r²SCAN+U gives NaLaNiRuO₆ [C2/c] (remark: the magnetic order is undecided) a magnetic moment of 0.4 Bohr magnetons per atom. DFT-r2SCAN predicts that Pd₂Cu₂Au₅In₃ [P4/mmm] has a magnetic moment of 0.0 Bohr magnetons per atom. r²SCAN+U predicts that MnB₂O₄ [C2/c] has a magnetic moment of 0.0 Bohr magnetons per atom. r²SCAN+U predicts that Li₂Fe₃SbO₈ [P6₃mc] has a magnetic moment of 0.0 Bohr magnetons per atom. DFT-PBE predicts that RbMnCrF₆ [F4̄3m] has a magnetic moment of 0.9 Bohr magnetons per atom. DFT-r2SCAN gives KFeTi₂Se₅ [P2₁/m] a magnetic moment of 0.0 Bohr magnetons per atom. r²SCAN+U predicts that RbCoF₄ [C2/c] has a magnetic moment of 0.0 Bohr magnetons per atom. DFT-r2SCAN gives ThAuIn [F4̄3m] a magnetic moment of 0.0 Bohr magnetons per atom. DFT-r2SCAN gives Ba₂RuO₃(BO₃) [R3m] a magnetic moment of 0.0 Bohr magnetons per atom. DFT-PBE predicts that CsBC₂O₆ [C2] has a magnetic moment of 0.0 Bohr magnetons per atom. DFT-HSE06 predicts that SnSiP2 [I-42d] has a magnetic moment of 0.0 Bohr magnetons per atom. DFT-r2SCAN predicts that Lu₃ScO₆ [R3̄] has a magnetic moment of 0.0 Bohr magnetons per atom. DFT-PBE predicts that Co9O [P-3m1] has a magnetic moment of 1.3 Bohr magnetons per atom. r²SCAN+U gives MnPdO₃ [Fddd] a magnetic moment of 0.0 Bohr magnetons per atom. DFT-PBE predicts that NiWN₂ [P6̄m2] has a magnetic moment of 0.0 Bohr magnetons per atom. DFT-PBE gives KAu [Fm-3m] a magnetic moment of 0.0 Bohr magnetons per atom. r²SCAN+rVV10 predicts that Lu2MgSe4 [P4122] has a magnetic moment of 0.0 Bohr magnetons per atom. HSEsol gives Cs2Au2SnS4 [Fddd] a magnetic moment of 0.0 Bohr magnetons per atom. r²SCAN+rVV10 gives KOsGe2 [R-3m] a magnetic moment of 0.0 Bohr magnetons per atom. DFT-r2SCAN gives TaMnB₃ [Cmcm] a magnetic moment of 0.0 Bohr magnetons per atom. DFT-PBE gives AgCuS₄ [P2₁/c] a magnetic moment of 0.0 Bohr magnetons per atom. DFT-HSE06 predicts that potassium triselenide [Pnma] has a magnetic moment of 0.0 Bohr magnetons per atom. r²SCAN+rVV10 gives Sr₂EuBiO₃ [C2] a magnetic moment of 0.9 Bohr magnetons per atom. DFT-r2SCAN gives Lu3YAl4O12 [Pm] a magnetic moment of 0.0 Bohr magnetons per atom.